compound; space group; case; method; result
ReSbO6; Fm-3m; -; DFT (r2SCAN); ΔEf -1.46 eV atom⁻¹
Cu2HgSiTe3S; Cm; -; the study of doping limits (r2SCAN, against HSE06's band edges); "n-type doping limit below the conduction band minimum 0.36 eV; E_pin(p-type) − E_VBM -0.22 eV"
Cu2BeSiTe4; I-4; face: (1 0 2); a search for surface states (r2SCAN); theoretical electronic gap of the surface 0.00 eV
rock-salt ThC; Fm-3m; (100) surface; DFT (r2SCAN); electron work function 2.86 eV